{"compound": "rhombohedral InGaPAs", "space_group": "R3m, no. 160", "system": "(11-20)-oriented surface, 8.3 Å thick layer", "method": "GGA-PBE", "average nearest-neighbour interatomic distance [Å]": 2.440, "extent of the slab's atomic coordinates along the surface normal [Å]": 6.805, "separation of the closest pair of atoms [Å]": 2.344}
{"compound": "β-Ga2O3", "system": "(100)-oriented surface, 17.9 Å thick layer", "method": "GGA-PBEsol", "average nearest-neighbour interatomic distance [Å]": 1.869, "extent of the slab's atomic coordinates along the surface normal [Å]": 16.08, "separation of the closest pair of atoms [Å]": 1.831}
{"compound": "orthorhombic WMo2", "space_group": "Fmmm, no. 69", "system": "(001)-oriented surface, 6.6 Å thick layer", "method": "GGA-PBEsol", "average nearest-neighbour interatomic distance [Å]": 2.654, "extent of the slab's atomic coordinates along the surface normal [Å]": 4.282, "separation of the closest pair of atoms [Å]": 2.654}
{"compound": "monoclinic In3GaP2As2", "space_group": "Cm, no. 8", "system": "(010)-oriented surface, 4.2 Å thick layer", "method": "GGA-PBEsol", "average nearest-neighbour interatomic distance [Å]": 2.433, "extent of the slab's atomic coordinates along the surface normal [Å]": 2.719, "separation of the closest pair of atoms [Å]": 2.330}
{"compound": "WZ InP", "system": "(11-20)-oriented surface, 8.4 Å thick layer", "method": "r²SCAN", "average nearest-neighbour interatomic distance [Å]": 2.518, "extent of the slab's atomic coordinates along the surface normal [Å]": 6.665, "separation of the closest pair of atoms [Å]": 2.495}
{"compound": "orthorhombic Ga3PAs2", "space_group": "Imm2, no. 44", "system": "(100)-oriented surface, 6.0 Å thick layer", "method": "GGA-PBE", "average nearest-neighbour interatomic distance [Å]": 2.409, "extent of the slab's atomic coordinates along the surface normal [Å]": 4.525, "separation of the closest pair of atoms [Å]": 2.350}
{"compound": "orthorhombic SrCu2O3", "space_group": "Cmmm, no. 65", "system": "(100)-oriented surface, 3.9 Å thick layer", "method": "r²SCAN", "average nearest-neighbour interatomic distance [Å]": 1.935, "extent of the slab's atomic coordinates along the surface normal [Å]": 2.268, "separation of the closest pair of atoms [Å]": 1.823}
{"compound": "monoclinic YCBr", "space_group": "C2/m, no. 12", "system": "two-dimensional structure, layer number N = 1", "method": "PBE+D3(BJ)", "average nearest-neighbour interatomic distance [Å]": 2.174, "thickness t measured between outermost atomic centres [Å]": 6.704, "cell length a [Å]": 3.746, "unit-cell parameter b [Å]": 6.886}
{"compound": "In4AlP3Sb2", "space_group": "R3m", "system": "(11-20) surface, 8.6 Å film", "method": "GGA-PBEsol", "average nearest-neighbour interatomic distance [Å]": 2.533, "extent of the slab's atomic coordinates along the surface normal [Å]": 7.760, "separation of the closest pair of atoms [Å]": 2.322}
{"compound": "trigonal GeSSe", "space_group": "P3m1, no. 156", "system": "two-dimensional structure, 3 monolayers", "method": "PBE+D3(BJ)", "average nearest-neighbour interatomic distance [Å]": 2.478, "thickness t measured between outermost atomic centres [Å]": 14.70, "average spacing between adjacent layers [Å]": 5.888}
{"compound": "NbW2CrP2", "space_group": "P4mm", "system": "(110) surface, 9.0 Å film", "method": "GGA-PBE", "remark": "doubtful", "average nearest-neighbour interatomic distance [Å]": 2.431, "extent of the slab's atomic coordinates along the surface normal [Å]": 8.030, "separation of the closest pair of atoms [Å]": 2.319}
{"compound": "Fe3Co2Pt", "space_group": "P4/mmm", "system": "(110) surface, 7.8 Å film", "method": "GGA-PBE", "average nearest-neighbour interatomic distance [Å]": 2.452, "extent of the slab's atomic coordinates along the surface normal [Å]": 6.036, "separation of the closest pair of atoms [Å]": 2.377}
{"compound": "hexagonal In2Bi", "space_group": "P63/mmc, no. 194", "system": "(11-20)-oriented surface, 11.0 Å thick layer", "method": "GGA-PBE", "average nearest-neighbour interatomic distance [Å]": 3.245, "extent of the slab's atomic coordinates along the surface normal [Å]": 8.395, "separation of the closest pair of atoms [Å]": 3.126}
{"compound": "monoclinic In6Te3Se2S", "space_group": "Cm, no. 8", "system": "two-dimensional structure, 2 monolayers", "method": "PBE+D3(BJ)", "average nearest-neighbour interatomic distance [Å]": 2.708, "thickness t measured between outermost atomic centres [Å]": 14.01, "average spacing between adjacent layers [Å]": 8.482}
{"compound": "Pb2SeTe", "space_group": "R-3m", "system": "(11-20) surface, 4.5 Å film", "method": "GGA-PBE", "average nearest-neighbour interatomic distance [Å]": 2.909, "extent of the slab's atomic coordinates along the surface normal [Å]": 2.417, "separation of the closest pair of atoms [Å]": 2.857}
{"compound": "tetragonal Pd2LiBi", "space_group": "P4/mmm, no. 123", "system": "(110)-oriented surface, 7.2 Å thick layer", "method": "GGA-PBEsol", "average nearest-neighbour interatomic distance [Å]": 2.711, "extent of the slab's atomic coordinates along the surface normal [Å]": 5.176, "separation of the closest pair of atoms [Å]": 2.600}